DFT results

O vacancy with 2 N in place of 2 O beside it near the interface of orthorhombic Hf0.5Zr0.5O2(100) on amorphous SiO2, in orthorhombic Hf0.5Zr0.5O2, 0.7 Å from interface 1 by r²SCAN (remark: one site in one model; a metastable level in HSE06; includes a wider rearrangement of the stack; the same calculation in HSE06 missed its lab check) → (+1/0) charge transition level above the VBM of orthorhombic Hf0.5Zr0.5O2 1.58 eV
O interstitial near the o-Hf0.5Zr0.5O2(100)/a-Al2O3 interface, 0.6 Å into the orthorhombic Hf0.5Zr0.5O2 from interface 1, bonded to 1 Al + 1 Hf + 1 O + 1 Zr at charge +2, bonded to 1 Al + 1 Hf + 1 Zr at charge -2 by HISS (remark: one site in one model; the defect moves or rebonds away from this site; the same calculation in HSE06 missed its lab check) → (+2/0) charge transition level above the VBM of orthorhombic Hf0.5Zr0.5O2 1.73 eV, (0/-2) charge transition level above the VBM of orthorhombic Hf0.5Zr0.5O2 3.11 eV